The reaction O-SiMe3* + BCl3 → O-BCl2* + SiMe3Cl (inhibitor's displacement; following O-H* + SiMe3(NMe2) → O-SiMe3* + HNMe2; the grafted Si is bonded to one O of the surface) on hydroxylated α-cristobalite SiO2(101) with 4.9 single silanols per nm² (1.63 nm² cell) was studied in r2SCAN+rVV10, where its length of the new B-O bond in the product equals 1.32 Å.
The reaction O-H* + B2H6 → O-B2H5* + H2 on amorphous HfO2 with 6.7 OH per nm² (1.19 nm² cell) was studied in r2SCAN+rVV10 (remark: one patch of a glass that a learned potential made; other bonds change too), where its length of the new B-O bond in the product equals 1.38 Å.